Calculated properties

* Fe5Al8 in No. 217, point defect Ge(Al) (11-fold site), 1 in every 16 substituted: DFT (r2SCAN) electronic DOS in a window of about ±0.4 eV centered on the Fermi energy 0.374 states/eV per atom, spin polarization ratio near the Fermi energy -20.54 %, total spin moment ms of the cell 17.28 μB, largest local spin magnetic moment μ_spin 2.378 μB